Simulation summary

Q: What does r²SCAN give for LaMgCoGa$_{2}$ (No. 123)?
A: The ΔE$_{f}$ is -0.4 eV atom⁻¹.

Task: estimate the r2SCAN+rVV10 result for BaAuSbSe$_{3}$ (No. 11).
Answer: ΔE$_{f}$ -0.9 eV atom⁻¹